Calculated properties

Crystal	Symmetry	System	Theory	Result
Mg3O2(TeO3)	P-3m1	-	r2SCAN+rVV10	net magnetic moment μ 0.00 Bohr magnetons per atom
InZr2SiN5	C2/c	-	r2SCAN	mass per unit volume 5.93 g/cc; formation energy with respect to competing phases 118 meV/atom; cohesive energy of the solid 5.88 eV atom⁻¹
Sc2Co4H	R3m	-	r2SCAN	bulk modulus B_0 138 GPa
LaCo2F7	P21	-	r2SCAN+U	atomic volume 12.9 Å³/atom
Cu3BeO4	P42/mmc	-	HSE06	enthalpy of formation -1.22 eV atom⁻¹
hafnium platinum carbide Hf3PtC2	C2/m	-	r2SCAN	net magnetic moment μ 0.00 Bohr magnetons per atom
Th3SbAs3	P4/nmm	-	r2SCAN+rVV10	enthalpy of formation -1.42 eV atom⁻¹
Na2V2(PO4)(SO4)F3	P42/m	-	r2SCAN+U	net magnetic moment μ 0.00 Bohr magnetons per atom
Co-Pd-Be compound Co3Pd4Be5	P4/mmm	-	r2SCAN	bulk modulus B_0 185 GPa
La-Hf-Fe compound LaHfFe2	P3m1	-	r2SCAN	theoretical band gap 0.00 eV
BaYAuSe3	C2/m	-	derived from the RPA on the volume (on r2SCAN's orbitals)	density (RPA) 6.13 g/cc
Ni-Be compound NiBe	P213	(111)-oriented surface, spin-restricted	r2SCAN	E_surf 2.43 J/m^2
AuTaWTe5	P2/m	-	r2SCAN+rVV10	atomic volume 26.6 Å³/atom
cobalt boride Co8B	Fm-3m	(211)-oriented surface	r2SCAN	work function φ 4.67 eV
NaCrP2S6	Fdd2	-	a test of r2SCAN's magnetic order (no splitting calculated)	mean AM spin splitting at the HSE06 level 0.000 eV
CsSrBSe3	P213	no spin	r2SCAN+rVV10	atomic volume 36.5 Å³/atom
niobium molybdenum silicide NbMo7Si16	P4/mmm	-	r2SCAN	shear modulus μ 184 GPa; modulus of elasticity in tension 429 GPa
Nb-Fe-Co compound Nb2FeCo	Cm	-	r2SCAN	atomic volume 14.4 Å³/atom
lithium silver oxide Li2AgO2	Immm	bands: r2scan	r2SCAN	energy width W of the d bands nearest the Fermi level 1.13 eV; magnitude of the largest tight-binding hopping matrix element of the frontier d bands 0.058 eV; frontier d-level spread 0.00 eV
manganese germanide MnGe	P213	(110)-oriented surface	PBEsol	E_surf 1.61 J/m^2
zinc nitride Zn5N3	P-31m	-	r2SCAN	theoretical band gap 0.00 eV
iron palladium antimonide Fe5PdSb4	Cm	-	r2SCAN	enthalpy of formation 0.15 eV atom⁻¹
zinc zirconium oxide Zn2ZrO4	Pc	-	r2SCAN	net magnetic moment μ 0.00 Bohr magnetons per atom
yttrium zirconium iridium oxide YZrIrO6	P321	-	r2SCAN	largest local moment 0.87 μB; J_s 0.00 T
BaGeTeO6	P312	-	r2SCAN	shear modulus μ 49 GPa; modulus of elasticity in tension 128 GPa
chromium gallium germanide Cr2GaGe	P21	-	r2SCAN	theoretical band gap 0.00 eV
Lu5ZrMnCo9Si2	P3m1	-	r2SCAN	shear modulus μ 66 GPa; modulus of elasticity in tension 169 GPa
CaAs2O6	P-31m	-	HSE06	theoretical band gap 5.71 eV
calcium copper oxide CaCuO2	I41/amd	-	r2SCAN+U	atomic volume 12.1 Å³/atom
manganese cobalt boride Mn2CoB2	P4/mbm	-	r2SCAN	mass per unit volume 6.97 g/cc; formation energy with respect to competing phases 8 meV/atom; cohesive energy of the solid 5.10 eV atom⁻¹; N(E_F) 0.34 per eV per atom
lithium lanthanum germanide LiLaGe	P63mc	(10-10)-oriented surface	r2SCAN	E_surf 0.91 J/m^2
Li-Mn-Os compound LiMnOs3	P4/nmm	-	r2SCAN	atomic volume 15.1 Å³/atom